## cubic InAl₃As₄ (P-43m, cubic), W at an interstitial site (Wᵢ), an ordered alloy
HSE results
nearest-neighbour distance dNN of W (neighbour: Al), charge +3: 2.71 Å
nearest-neighbour distance dNN of W (neighbour: Al), charge +2: 2.59 Å
nearest-neighbour distance dNN of W (neighbour: Al), charge +1: 2.58 Å
nearest-neighbour distance dNN of W (neighbour: Al), charge 0: 2.56 Å